First-principles data

| formula | symmetry | method | lowest q = 0 optical phonon frequency ν_opt (minus sign if imaginary) [1/cm] |
|---|---|---|---|
| Tl3In2Cl2Br3 | Cm, no. 8 | DFT (PBEsol) | 26.29 |